{"formula": "Ba2 Mg1 Sr8", "sg": "P4/mmm, No. 123", "case": "neutral barium vacancy, 33-atom host supercell", "xc": "r²SCAN+SOC", "density of states within about 0.4 eV of the Fermi level [states/eV per atom]": 1.413}